Simulation summary

HSE06 predicts that FeSeO$_4$ [Pmn2$_1$] (remark: not the ground state) has a formation energy of -0.97 eV/atom.

AM05 gives sulvanite-type Cu$_3$VSe$_4$ a formation energy of -0.47 eV/atom.